Computed values

When a 2-atom W cluster on TiN(111), with a full layer of O in the places of the next N is calculated with r2SCAN+rVV10 (remark: an idealized termination; this method missed its lab check; reactions weren't searched for, so a lower one may exist), the energy of a form that breaks surface bonds, relative to the lowest intact form is -1.97 eV.